Computed values

- MgO(100) (clean surface), surface Mg atom (bonded to 5 O, and to O of the adsorbate; 0.1 Å above the adsorbate-free surface's top heavy atom) beside intact adsorbed iPrOH, adsorption density 0.71 nm⁻²: HSE06 ΔSCF on r2SCAN+rVV10 geometries Mg 2p3/2 binding energy shift relative to the substrate peak 0.59 eV
- hydroxyl-covered (0001) face of alpha-Al<sub>2</sub>O<sub>3</sub> with 15.3 bridged OH groups/nm², band of the bend of OH bonded to two Al (the 4th highest in wavenumber of 4 such; one mode per cell) at the reacting site after the step O-H* + MoCl5 → O-MoCl4* + HCl, in-plane cell area of 1.4 nm²: rev-vdW-DF2 (remark: not checked against measurements; the product may have lower forms) surface-normal component of the infrared intensity per cell 20 km/mol
- wurtzite aluminium nitride, Li on the Al site complexed with Li on the Al site, charge -1, spin 1/2, about C1 symmetry, nucleus: Al with 4 N at 1.86 to 1.95 Å, 1.95 Å from the atom with the most spin: HSE (remark: the ground state is unsure) e²qQ/h of ²⁷Al 8.13 MHz, nuclear quadrupole coupling asymmetry η 0.64, net spin within the atom's Voronoi cell 0.006 electrons, s contribution to the site's PAW-sphere spin magnetisation -0.001 electrons, d contribution to the site's PAW-sphere spin magnetisation 0.003 electrons
- surface reaction Rh(MeNC(Me)NMe)(CO)<sub>2</sub>(a) → Rh(CH<sub>3</sub>NC(CH<sub>3</sub>)NCH<sub>2</sub>)(CO)<sub>2</sub>(a) + H(a) on Rh(111) with a preadsorbed CO density of 7.6 nm⁻², 1.57 nm² cell, Me-amd: N,N'-dimethylacetamidinate: harmonic transition-state theory on RPBE//rev-vdW-DF2 (remark: may be too fast, as any rise to the separated fragments isn't counted; the reactant is unbound in this method, so this means little) log₁₀ of the forward rate constant k<sub>f</sub> (s⁻¹) at 200 °C 13.0, log₁₀ of the forward rate constant k<sub>f</sub> (s⁻¹) at 300 °C 13.1, log₁₀ of the forward rate constant k<sub>f</sub> (s⁻¹) at 400 °C 13.1
- sellaite (magnesium difluoride), vanadium on the Mg site: HSE (remark: this method missed its lab check) most positive stable charge 2 e, lowest stable net charge 0.00 e
- the reaction Ru(chd)(CO)3* → Ru(cyclo[CH2CHCHCHCHCH])(CO)3* + H* on Ru/Si-terminated CsCl-type RuSi(110), chd: 1,3-cyclohexadiene: rev-vdW-DF2 (remark: the barrier may be too low, as DFT didn't follow the whole path; the barrier may be far too high, as the path may not begin at the reactant's lowest pose) zero-point energy correction to the forward activation energy -0.18 eV
- wurtzite gallium mononitride [P6<sub>3</sub>mc, hexagonal], As on the N site complexed with Be on the Ga site, charge +1, Cs symmetry, local vibrational mode: the 3rd highest of 7, mostly of atoms other than the defect's Be, in a phonon gap: r²SCAN (remark: the structure may be metastable in r2SCAN; the structure changed as it relaxed) KE(N)/KE(mode) for N at 1.70 Å from defect Be (higher ratio of 2 such atoms) 0.34, kinetic energy distribution (KED) fraction for the more weakly contributing of 2 N atoms located 1.70 Å from the defect Be 0.25, fraction of the mode's kinetic energy on one N atom 1.71 Å from the defect Be atom 0.06, fraction of the mode's kinetic energy localized on the defect's Be atom 0.05
- reaction Ir(hfac)(CO)2* → Ir(CF3C(O)CC(CF3)O)(CO)2* + H* on Ir(211) precovered with 5.5 H per nm², 1.82 nm² cell, hfac: hexafluoroacetylacetonate: harmonic transition-state theory on RPBE//rev-vdW-DF2 (remark: may be too fast, as any rise to the separated fragments isn't counted) log₁₀ of the forward rate constant k<sub>f</sub> (s⁻¹) at 200 °C -1.4, log₁₀ of the forward rate constant k<sub>f</sub> (s⁻¹) at 300 °C 1.2, log₁₀ of the forward rate constant k<sub>f</sub> (s⁻¹) at 400 °C 3.0, log10 of the reactive uptake coefficient at 300 °C, excluding site blocking by the layer -15.7